Q: What does RPBE give for O at the Σ5 (210)[001] symmetric tilt grain boundary in fcc Ir (1.21 solute atoms per nm²) (remark: the same calculation in r2SCAN missed its lab check)?
A: The lowest segregation energy E<sub>seg</sub>,min with respect to the most stable solute site in bulk Ir (negative if bound) is -1.24 eV.